We ran r2SCAN+U on NpCr2Ba3O9 [P-3m1, no. 164] and found that its sizes of spin moments (with spin-orbit coupling, Cr) is 2.39 μB and its sizes of spin moments (with spin-orbit coupling, Np) is 0.88 μB.
We ran r2SCAN+U+rVV10 on SnCrBeF6 [P1, no. 1] and found that its sizes of spin moments (with spin-orbit coupling, Cr) is 3.08 μB and its net spin moment (with spin-orbit coupling) is 4.00 μB per formula unit.